With DD-PBE0 on HSE06 geometries, we obtain for the N(O)-Si(Zr) associate in monoclinic ZrO2 (P2_1/c, no. 14) (charge +2, spin 1/2, on the O site with 3 Zr at a mean 2.09 Å, about C1 symmetry, nucleus: Zr with 7 O at 2.04 to 2.33 Å, 4.4 Å from the atom with the most spin) (remark: the isotropic part lacks core polarization) a ⁹¹Zr anisotropic hyperfine coupling constant b (A∥ = a + 2b) of -0.71 MHz.
With PBEsol on HSE06 geometries, we obtain for the Ga(Hf)-N(O) associate in ordered Hf0.5Zr0.5O2 (Pc, no. 7) (polar orthorhombic phase, Hf and Zr in alternate (001) planes, charge -1, spin 1/2, on the O site with 2 Hf and 1 Zr at a mean 2.11 Å, about C1 symmetry, nucleus: Zr with 6 O at 2.02 to 2.31 Å and 1 N at 2.25 Å, 2.25 Å from the atom with the most spin) (remark: this charge is never the stable one; the isotropic part lacks core polarization) a ⁹¹Zr anisotropic hyperfine coupling constant b (A∥ = a + 2b) of -0.77 MHz.